DFT results

tetragonal Pd₁₂AuBi₃ [P4/mmm] was studied in BEEF-vdW, where its density of states within about 0.4 eV of the Fermi level equals 0.568 states/eV per atom.

Within OFR2, a Ni_{Fe} center in cubic FeZn₆ [Fm3̄m] (site fraction 1/4) is found to have a density of states within about 0.4 eV of the Fermi level of 0.365 states/eV per atom, a spin polarisation near the Fermi level of -6.57 %, a net spin moment of the cell of 5.306 μB and a largest spin moment on one atom of 1.874 μB.

A Sb_{Si} center in trigonal Al₅Si [P31m] (site fraction 1/12) was studied in r²SCAN, where its density of states within about 0.4 eV of the Fermi level equals 0.403 states/eV per atom.

A Ga_{Ge} center in tetragonal TaMn₂Ge [P4/mmm] (x_Ga = 25%) was studied in HSE06, where its density of states within about 0.4 eV of the Fermi level equals 0.424 states/eV per atom, its spin polarisation near the Fermi level equals -26.59 %, its net spin moment of the cell equals 9.533 μB and its largest spin moment on one atom equals 1.795 μB.

A neutral Zr-on-Pt antisite (next to 3 Se and 3 Te) in ZrPtSe2Te2 [P3m1] (36-atom cell) was studied in rVV10, where its density of states within about 0.4 eV of the Fermi level equals 0.408 states/eV per atom.

A Cl_{O} center (site 4 of 8) in monoclinic NbWV₂O₈ [Cm] (site fraction 1/24) was studied in r2SCAN+rVV10, where its density of states within about 0.4 eV of the Fermi level equals 0.238 states/eV per atom, its spin polarisation near the Fermi level equals 81.51 %, its net spin moment of the cell equals 15.98 μB and its largest spin moment on one atom equals 1.952 μB.

An As_{Si} center in hexagonal SmCuSi [P6₃/mmc] (site fraction 1/8) was studied in PBEsol, where its density of states within about 0.4 eV of the Fermi level equals 2.757 states/eV per atom and its largest spin moment on one atom equals 5.466 μB.

orthorhombic Nb₂AuC [Cmcm] was studied in r²SCAN, where its density of states within about 0.4 eV of the Fermi level equals 0.515 states/eV per atom.